Simulation summary

BaAg2VS4 (barium silver vanadium sulfide) (space group I222), (010) surface, 7.0 Å film by r2SCAN meta-GGA (remark: doubtful: it includes the strain energy of another functional's geometry) => surface energy σ 0.2 J/m2
Zn2GeSiN4 (space group I-4), indium replacing germanium, 1 in 4 by r2SCAN meta-GGA => unit-cell parameter a 4.511 angstrom, unit-cell edge length c 8.697 angstrom, average bond length at the dopant site (4 nearest neighbors) 2.097 angstrom, volume change per atom 2.553 %
Mg2Pt4AlGa3 intermetallic (space group Fmm2) by PET-MAD-S 1.6 (machine-learned potential) => volume 17 Å³ per atom
CoNi5In2 intermetallic (space group I4/mmm) by DFT (PBEsol) => volume 13 Å³ per atom
SrCa3Pt2Pd intermetallic (space group R3m) by DFT-LDA (remark: doubtful: it includes the strain energy of another functional's geometry) => ΔE_mix vs. R-3m Ca4Pt2Pd and R-3m Sr4Pt2Pd 1.571 meV per atom
Ti2Pt2In intermetallic (space group P4/mbm) by r2SCAN meta-GGA => volume 17 Å³ per atom
Ga2SeS (space group Pm), sheet, 2 layers by HSE12s => EA 3.6 eV
Pt3Cu2 intermetallic (space group P-3m1), (10-10) surface, 9.4 Å film by r2SCAN meta-GGA => surface energy σ 2.1 J/m2